Calculated properties

crystal & space group & system & theory & result \\
\hline
cubic BAs & F-43m & +1% biaxial strain in the (001) plane & PET-OMat-S (machine-learned potential) & energy relative to the unstrained structure 2.270 meV atom⁻¹; mean biaxial stress (tension positive) 2.668 GPa \\
PbTiO3 & P4mm & +2.25% biaxial strain in the (001) plane & PBEsol & energy relative to the unstrained structure 7.023 meV atom⁻¹; mean biaxial stress (tension positive) 4.411 GPa \\
Li2PdO2 & Immm & -2.25% uniaxial strain along [010] & MACE-MPA-0 (machine-learned potential) & energy relative to the unstrained structure 2.026 meV atom⁻¹; uniaxial stress σ (positive in tension) -2.684 GPa \\
ScAl2N3 & I-4m2 & -1.5% uniaxial strain along [110], other dimensions held & SevenNet-0 (machine-learned potential) & energy relative to the unstrained structure 2.003 meV atom⁻¹; uniaxial stress σ (positive in tension) -3.599 GPa \\
ordered Mg0.75Zn0.25O & P4/mmm & -2.4% biaxial strain in the (001) plane, other dimensions held & PET-MAD-S 1.6 (machine-learned potential) & energy relative to the unstrained structure 14.86 meV atom⁻¹; mean biaxial stress (tension positive) -11.32 GPa \\
Hf2Ge & I4/mcm & +2.4% biaxial strain in the (001) plane & PBE & energy relative to the unstrained structure 19.45 meV atom⁻¹; mean biaxial stress (tension positive) 6.374 GPa \\
NaCl & - & -0.75% biaxial strain in the (001) plane & PBEsol & energy relative to the unstrained structure 0.840 meV atom⁻¹; mean biaxial stress (tension positive) -0.510 GPa \\
zinc blende BP & F-43m & +2.4% uniaxial strain along [111] & PBE & energy relative to the unstrained structure 8.051 meV atom⁻¹; uniaxial stress σ (positive in tension) 9.091 GPa \\
B1 HfC & - & -0.5% biaxial strain in the (110) plane & PET-OMat-S (machine-learned potential) & energy relative to the unstrained structure 0.996 meV atom⁻¹; mean biaxial stress (tension positive) -2.541 GPa \\
B3 BeS & - & +1% uniaxial strain along [110], other dimensions held & PET-OMAD-S (machine-learned potential) & energy relative to the unstrained structure 0.793 meV atom⁻¹; uniaxial stress σ (positive in tension) 1.798 GPa \\
GaN & - & -2.25% biaxial strain in the (0001) plane, other dimensions held & PBEsol & energy relative to the unstrained structure 19.82 meV atom⁻¹ \\
AlBAs2 & R3m & +1.6% biaxial strain in the (0001) plane & PBEsol+D3(BJ) & energy relative to the unstrained structure 5.035 meV atom⁻¹; mean biaxial stress (tension positive) 2.904 GPa \\